DFT results

crystal, space group, method, cell volume per atom [Å³ per atom]
tetragonal AgAuSc, I4mm, r²SCAN, 18.4
orthorhombic BiPt4Hf4Sb3, Fmm2, HSE06+D3(BJ), 21.7